DFT results

compound; symmetry; theory; result
La3YIn; Cmcm, #63; r2SCAN; "unscreened plasma energy of free electrons 3.20 eV; least unscreened plasma energy over polarisations 2.82 eV; lowest plasmon 10.79 eV; plasmonic quality −ε1/ε2 at 633 nm 0.48; sunlight absorbed by an opaque piece 33 %; daylight through a 10 nm film 23 %"
YZr3Ru4; R-3m, #166; r2SCAN; volume 17.9 Å³/atom
Ba3AlF9; Pnma, #62; r2SCAN; "mean Bader charge (Ba) 1.74 e; mean Bader charge (Al) 2.63 e; mean Bader charge (F) -0.87 e"
Sc4ZrN4; I4/m, #87; r2SCAN; "absorption of a small sphere in water (400 to 700 nm) 23 μm²/μm³; absorption of a small sphere in water (700 to 1350 nm) 11 μm²/μm³"
coesite (silicon(IV) oxide); C2/c, #15; r2SCAN; "electron density of states mass 0.48 m_e; effective density of conduction states at 300 K 8.3e+18 per cm³; distance to the next conduction band 2.56 eV; hole mass 3.6 m_e; hole density of states mass 4.3 m_e; effective density of valence states at 300 K 2.2e+20 per cm³"
Ca10(PO4)6Te; P-3, #147; r2SCAN; mean electron effective mass 0.98 m_e
CsAcO2; P63/mmc, #194; r2SCAN; "nearest neighbours (Ac–O) 2.56 Å; nearest neighbours (Cs–O) 3.18 Å"
BaZnS2; Pnma; r²SCAN+rVV10; "quadrupole coupling size (Zn) 18.7 MHz; highest NQR line (Zn) 5.62 MHz"
Tl3PmSb2S6; C2/m, #12; r²SCAN+rVV10 shifted to the HSE06 gap; "refractive index at 589 nm (at 34° from a) 4.26; refractive index at 589 nm (along b) 4.32; refractive index at 589 nm (at 17° from c) 4.39"
Ca4Te3; R-3m, #166; r²SCAN+rVV10; "mean Bader charge (Ca) 1.14 e; mean Bader charge (Te) -1.52 e"
NiRu4Ir; Amm2; r2SCAN; formation energy 0.03 eV/atom
BiMnPtO6; P42nm; r2SCAN; "mean Bader charge (Bi) 2.47 e; mean Bader charge (Mn) 1.94 e; mean Bader charge (Pt) 1.68 e; mean Bader charge (O) -1.02 e"
CsSrMnS4; P21/m, #11; r²SCAN+rVV10; "electron mass (at 6° from a) 0.84 m_e; electron mass (along b) 1.0 m_e; electron mass (at 6° from the normal to the ab plane) 7.0 m_e"
Sc3AlC3; Pmma, #51; r2SCAN; "elastic constant (C11) 162 GPa; elastic constant (C12) 44.9 GPa; elastic constant (C13) 63.4 GPa; elastic constant (C22) 204 GPa; elastic constant (C23) 57.7 GPa; elastic constant (C33) 235 GPa"
La3As2Te; P-3m1; r²SCAN+rVV10; "plasma frequency 3.07 eV; rms Fermi velocity 6.37 ×10⁵ m/s; resistivity times mean free path 33.6 ×10⁻¹⁶ Ω m²; lowest plasma frequency 2.07 eV; highest plasma frequency 3.46 eV; resistivity times mean free path along best axis 26.6 ×10⁻¹⁶ Ω m²"
LiMgF3; R3c, #161; r2SCAN; "electron density of states mass 0.62 m_e; effective density of conduction states at 300 K 1.2e+19 per cm³; distance to the next conduction band 4.36 eV; hole mass 7.5 m_e; hole density of states mass 10 m_e; effective density of valence states at 300 K 8e+20 per cm³"